Calculated properties

- bare W(110) against amorphous Si3N4 having 4.3 NH2 and 4.3 NH sites per nm², initial uptake of HfCl4 after the inhibitor benzotriazole (100 Pa; a full layer wherever it stays), P_prec = 10 Pa: transition-state theory on r2SCAN+rVV10 (no better than guessing on published processes) (remark: this method missed its lab check on sticking probabilities; first steps on ideal surfaces, not a film's selectivity; one patch of a glass that a learned potential made; the slab has a lower form; this approach missed its lab check on selectivity; uptake on Si3N4 is rough; uptake on W(110) may be too high) log10 of the relative uptake rate on W(110) versus Si3N4 at 150 °C 21.2, log10 of the relative uptake rate on W(110) versus Si3N4 at 250 °C 18.0